Computed values

gaseous Ir(O)H2, name: dihydridooxoiridium | PBE0-D3(BJ)//ωB97X-D3(BJ) (remark: not checked against measurements) | vertical ionization energy: 9.68 eV | AIE: 9.04 eV | vertical first electron affinity: 1.87 eV | AEA: 2.06 eV | vertical detachment energy of the anion: 2.24 eV
gas-phase GaCl2(NC4H8) fragmentation yielding GaCl2 and NC4H8, ligand: pyrrolidino | B2GP-PLYP-D3(BJ)//ωB97X-D3(BJ) (remark: not checked against measurements) | dissociation energy at 0 K: 3.20 eV
pristine tantalum (110) substrate, O atom (bonded to H and C, and to 2 Ta of the surface) of intact adsorbed MeOH, coverage 0.81 per nm² | r2SCAN ΔSCF on r2SCAN+rVV10 geometries (remark: at best metastable, as a reacted form is lower) | binding energy of the O 1s photoemission line (zero at the Fermi level, calibrated using one measured line): 533.81 eV
β-Ga2O3 (space group C2/m) doped with 3.2×10²¹ cm⁻³ Nb (8.33% substitution on the Ga sublattice), periodic array of neutral dopants, site beside 6 O, at the undoped r2SCAN lattice, site symmetry m, no spin-orbit coupling | LAK on r2SCAN geometries (remark: the same calculation in HSE06 missed its lab check; dopant states pin the Fermi level, so the carrier count is an estimate) | optical effective mass along a of the undoped host in the rigid-band approximation at the same electron concentration: 0.350 mₑ | rigid-band optical effective mass of the undoped host along the b axis at the same electron density: 0.347 mₑ | electron optical effective mass perpendicular to both a and b from the rigid bands of the pristine host at equal carrier density: 0.338 mₑ
aqueous half-reaction [CrO3F]⁻ + 2 H2O + 3 H⁺ + 3 e⁻ ⇌ [CrF(OH)3(H2O)2]⁻ | PBE0-D3(BJ)/SMD//B3LYP-D4 with 12 explicit outer waters (remark: the method's mean absolute error on like measurements is 0.19 V) | E° vs SHE: 1.32 V
reaction Ru(chd)(CO)3* → Ru(CO)3* + chd* on Ru(0001) precovered with 1.3 chd per nm², 1.59 nm² cell, chd: 1,3-cyclohexadiene | rev-vdW-DF2 (remark: this method missed its lab check on clean surfaces' barriers; the search may have missed a lower arrangement of the layer; the clean surface's value is doubtful) | transition-state energy relative to that on the clean surface, both referenced to the gas phase: -0.22 eV
fcc Cu(111) / 4 atomic planes of Mo2N (fcc metal with ordered N in half of its octahedral holes)(001) / fcc Cu(111) junction, listed from the bottom up, matched at 10:3:10 surface cells, strained by up to 2%, each crystal's close-packed rows turned from the last one's by 14° then 14°, the two leads twinned | PBEsol + Landauer transport (remark: the same calculation in r2SCAN missed its lab check on sharp joins of pure metals; an idealized interface) | Sharvin-corrected specific resistance: 2.43 fΩ m² | mean electron reflectivity: 73.0 % | Landauer–Büttiker conductance per unit area: 0.3001 ×10¹⁵ S/m²
surface reaction CH2C(CH)O_ads → CH2C(C)O_ads + H_ads on single-crystal Pt(111) | harmonic transition-state theory on r2SCAN+rVV10//rev-vdW-DF2 (remark: the same calculation in rev-vdW-DF2 missed its lab check on barriers) | decadic logarithm of the forward rate coefficient in s⁻¹ at 200 °C: 10.0 | decadic logarithm of the forward rate coefficient in s⁻¹ at 300 °C: 10.5 | decadic logarithm of the forward rate coefficient in s⁻¹ at 400 °C: 11.0 | log10(k_rev/s⁻¹) at 300 °C, per site at unit coverages: 7.7
freestanding (010)-oriented antipolar Pbca ZrO2 thin film with a thickness of 6 cation layers, indexed on a 10.1 × 5.3 × 5.1 Å cell, in-plane lattice relaxed, with areas as cut, bare | r2SCAN+rVV10 (remark: the same calculation in HSE06 missed its lab check; the k-mesh can miss a band edge) | ionization energy from the bulk VBM averaged over both surfaces: 8.95 eV
amorphous indium-gallium oxide (3:1 In:Ga), O atom (bonded to 3 In and 1 Ga; 3.85 Å from the defect) at interstitial H (charge -1; as H on metal; nearest metals Ga at 1.5 Å, Ga at 3.0 Å, In at 3.0 Å, Ga at 3.1 Å and Ga at 3.2 Å) | r²SCAN (remark: not checked against measurements; a learned potential made the glass; usually not the lowest form at this charge; without the cell's charged background, about 0.2 eV higher per unit of positive charge; with the core hole its sign may differ) | initial-state contribution to the O 1s binding energy shift from the average over O atoms in the defect-free film: 0.43 eV | ΔEB(O 1s, initial state) with respect to the same site in the defect-free cell: -0.03 eV
amorphous oxide with a metal composition of In:Ga:Zn = 5:1:3, O atom (bonded to 2 In and 2 Zn; 3.97 Å from the defect) at interstitial H (charge -1; as a hydroxyl; nearest metals Zn at 2.4 Å, In at 2.6 Å, Zn at 2.6 Å, In at 2.7 Å and Zn at 2.9 Å) | r²SCAN (remark: such values missed their lab check; a learned potential made the glass; it may ionize in a larger cell; metals trap two of the electrons, and in HSE06 such forms are almost never as stable as charge +1; includes a lasting rearrangement of the glass) | oxygen-17 quadrupolar coupling C_Q: 1.66 MHz | EFG asymmetry parameter η: 0.83
amorphous SiO2 with 4.1×10¹⁴ OH/cm², reaction O-H* + O-MoCl4* → (O)2MoCl3* + HCl (later ligand exchange; following O-H* + MoCl5 → O-MoCl4* + HCl; the grafted Mo is bonded to one O and one OH of the surface), 1.45 nm² cell | r2SCAN+rVV10 (remark: one patch of a glass that a learned potential made) | Bader net atomic charge on the reacting Mo atom, transition state: 2.38 e | Bader net atomic charge on the reacting Cl atom, transition state: -0.49 e